At the hybrid DFT (HSE06) level, Ag$_{2}$Te$_{2}$Se (space group C2/m) (biaxially strained by -4.5% in the (001) plane) shows a computed energy gap of 0.00 eV.